DFT results

With r²SCAN, we obtain for YFeCo in Imma, no. 74 a current polarization (j_↑ − j_↓)/(j_↑ + j_↓) of 19 %, a minimum plasma frequency over all directions of 3.17 eV, a maximum plasma frequency over all directions of 3.76 eV, an electron mean free path–resistivity product λρ_0 of 17.8 10⁻¹⁶ Ω m², a resistivity × electron MFP, best axis of 14.5 10⁻¹⁶ Ω m² and a ρλ along the worst axis of 20.9 10⁻¹⁶ Ω m².

Calculations on RuBe in Cmcm with r²SCAN yield a density ρ of 8.68 g cm⁻³, an E_compound − E_competing phases of 108 meV per atom, an energy of cohesion of 5.29 eV atom⁻¹ and a N(EF) of 0.54 per eV per atom.